Calculated properties

crystal & theory & remark & adatom hop rate per path along the easy diffusion direction at 25 °C [s⁻¹] & adatom hop rate per path along the easy diffusion direction at 100 °C [s⁻¹] & adatom hop rate per path along the easy diffusion direction at 250 °C [s⁻¹] & adatom hop rate per path along the easy diffusion direction at 400 °C [s⁻¹] \\
\hline
Co monomer on Cu(100) with a quarter of the first-layer atoms replaced by Al & transition-state theory on r²SCAN+rVV10 & not checked against measurements; the added element's arrangement is assumed & 24 & 4300 & 1.6e+06 & 4.3e+07 \\